{"compound": "added Re atom in a-Ru37Ta37N26", "system": "inserted into the largest voids, then relaxed, average over sites", "method": "r²SCAN", "remark": "not checked against measurements; a learned potential made the glass", "solution energy referenced to bulk Re [eV]": 1.65}
{"compound": "low-cristobalite SiO2(101) (single-silanol coverage: 4.9 nm⁻²)", "system": "band of the rock of CH3 bonded to Si (mixed with the antisymmetric Si-C stretch of CH3 bonded to Si; motion of the slab's own bonds; the 3rd highest in wavenumber of 3 such; 2 modes per cell) at the reacting site before the step O-SiMe3* + SiH2(NEt2)2 → O-SiH2(NEt2)* + SiMe3(NEt2) (earlier: SiMe3(NMe2) binds at O-H and loses NMe2 as HNMe2), cell covering 1.6 square nanometres", "method": "rev-vdW-DF2", "remark": "such values missed their lab check in r2SCAN+rVV10; less sure, as it couples to atoms that were held", "intensity-weighted band centre (harmonic) [cm-1]": 659}
{"compound": "B/P co-doped amorphous silica (3 B and 2 P per 14 Si, Si28B6P4O75 supercell)", "system": "reaction P-O + H2S → P-SH + H-O of one molecule with one P-O bond, one typical site, d(P–O) = 1.56 Å, ∠P–O–Si = 134°, attacked P coordination 4 O, leaving O coordination 1 P + 1 Si", "method": "rev-vdW-DF2 on r2SCAN+rVV10 geometries", "remark": "not checked against measurements; the glass is a bond-switching model", "relative energy ΔE of the reactant complex (free gas + empty glass = 0) [eV]": 0.57}
{"compound": "α-Al2O3", "space_group": "R-3c", "system": "C on Al's site next to Ga on Al's site, charge +2, C1 symmetry, local vibrational mode: the highest of 3", "method": "r²SCAN", "remark": "its lab check passed, but had no case like this; a nearby empty level may soften the modes too much", "harmonic isotopic shift Δν relative to ¹²C on ¹³C labeling of the defect's C atom [cm-1]": -41.4, "harmonic isotopic shift on replacing ¹⁶O with ¹⁸O at a site 1.29 Å from the defect's C [cm-1]": -11.8}